Simulation summary

Zn₃LiRb₄F₁₂ (space group #229)
functional: r2SCAN
K_0: 62 GPa

Co₂YSiC (space group #63)
functional: r2SCAN
K_0: 180 GPa